Compound & Space group & System & Functional & Nearest-neighbour Sr–O distance, charge state 0 [Å] & Strontium displacement from the lattice site in the 0 charge state [Å] & Nearest-neighbour Sr–O distance, charge state -1 [Å] & Strontium displacement from the lattice site in the -1 charge state [Å] \\
\hline
rhombohedral LaAlO3 & R-3c & Sr on La's site & r²SCAN & 2.58 & 0.06 & 2.58 & 0.00 \\